{"formula": "ZnCuPt₂", "sg": "Pmmm", "xc": "WC", "volume [Å³/atom]": 13.6}
{"formula": "AuSrAs", "sg": "P6̄m2", "case": "+0.8% isotropic strain within the (0001) plane", "xc": "PBEsol", "computed band gap [eV]": 0.00}
{"formula": "Cu₅Al", "sg": "P2/m", "xc": "PBEsol", "lattice constant a [Å]": 4.334, "lattice constant b [Å]": 2.636, "lattice constant c [Å]": 6.214, "density [g/cm³]": 8.071, "mean distance to the nearest neighbour [Å]": 2.522, "β of the conventional cell [°]": 92.44}
{"formula": "HfNbTi₂Si₄", "sg": "Pmmm", "xc": "SCAN", "remark": "doubtful: it includes the strain energy of another functional's geometry", "formation energy [eV/atom]": -0.46}
{"formula": "MoW₃Se₄Te₄", "sg": "Cm", "xc": "rev-vdW-DF2", "volume [Å³/atom]": 23.3}
{"formula": "ZnAl2Se4", "sg": "R-3m", "case": "+3% biaxial strain in the (0001) plane, other dimensions held", "xc": "r2SCAN+D4", "electron effective mass [m_e]": 0.19}
{"formula": "Pt₃LaGe", "sg": "P4mm", "xc": "PBEsol+U", "volume [Å³/atom]": 18.9}
{"formula": "Sn₃AgNi₃", "sg": "Cm", "xc": "TM", "remark": "doubtful: it includes the strain energy of another functional's geometry", "formation energy [eV/atom]": -0.17}